Calculated properties

[SG4] PbSi6CGe6 (space group R3m) (remark: doubtful: it includes the strain energy of another functional's geometry): E_form = 0.3 eV per atom
[r2SCAN meta-GGA] HfPd₂In (space group P4/mmm, no. 123) (remark: doubtful): avg. Fermi velocity vF = 5.407 10⁵ m/s
[B1WC] PbGe₂Si₅ (space group Pmm2, no. 25), 2 GPa: absorption edge at α = 10 μm⁻¹ = 2.342 eV, reflectance R at λ = 589 nm = 38.83 %, refractive index at a wavelength of 589 nm = 4.291, refractive index at a wavelength of 193 nm = 1.222, extinction coefficient κ (λ = 193 nm) = 3.026
[r2SCAN meta-GGA] Ba₂Sr₂Se₃Te (space group Pmmm, no. 47), +2% (001) biaxial strain: volume = 37 Å^3/atom
[r2SCAN meta-GGA] UFeGa₅ (space group I4/mmm, no. 139): magnetization M = 0.1 μB/atom
[DFT-LDA] CsMg₄PAs₂ (space group P4/mmm, no. 123): C33 = 46.98 GPa, C44 = 15.22 GPa, Poisson's ratio νH in the Hill approximation = 0.218, longitudinal sound speed in the polycrystalline material = 4.315 km/s, aggregate shear-wave velocity VS = 2.592 km/s, θD from elastic constants = 293.4 K
[DFT (PBEsol)] SrNiH₆ (space group R3̄m, no. 166): E_form = -0.3 eV per atom
[HSE06 hybrid DFT] Cs2InCl5 (space group P4/mmm), +1% uniaxial strain along [100], other dimensions held: average nearest-neighbor distance = 2.819 Å, distance from indium to the closest atom in its first coordination shell = 2.490 Å, maximum distance from In to its first-shell neighbors = 2.604 Å